Simulation summary

Calculations on cubic CaPdSi in P213 with r2SCAN meta-GGA yield an enthalpy of formation of -0.78 eV atom⁻¹.